Calculated properties

Crystal  Space group  Method  Energy of formation [eV/atom]  lab value
K2ZnGeS4  C2/c  DFT-HSE06  -1.0  -
Sb4Te2Se  P-3m1  r2SCAN+rVV10  -0.1  -
orthorhombic Cs₂Li₂HfO₄  Cmce  DFT-HSE06  -2.3  -
Zn2GeO4  R-3  DFT-r2SCAN  -1.7  -
monoclinic Cs₈Zn₃BeTi₄O₁₆  Pm  DFT-r2SCAN  -2.4  -
Na3Au2  P42/mnm  DFT-r2SCAN  -0.3  -
monoclinic In₅S₇  C2/m  DFT-r2SCAN  -0.7  -
Cu10Mg5Hf3Ti2O20  C2/m  DFT-HSE06  -2.1  -
NiCu3Zn2  Pmmm  DFT-r2SCAN  -0.1  -
PbNb2O6  P-3  DFT-r2SCAN  -2.6  -
β-Ga2Se3  Cc  r2SCANh  -0.7  Ga2Se3 (phase not stated): formation enthalpy = -405.85 kJ/mol, or -0.84127 eV/atom (298 K)
monoclinic SrCa₂GeS₄  Cm  r2SCAN+rVV10  -1.9  -